[DFT (PBE)] P, two-dimensional crystal, at an in-plane biaxial strain of +0.8%: electron affinity χ = 4.1 eV
[PBE+D3(BJ)] Bi3SbTe6 (Cm), sheet, 2 layers (remark: doubtful): electron affinity χ = 4.4 eV
[DFT-LDA] α-quartz-type BeF₂(0001), 5.2 Å slab: electron affinity χ = 2.7 eV
[HSEsol] TiSiO₄(100) (Cmmm), 6.3 Å slab: electron affinity χ = 4.3 eV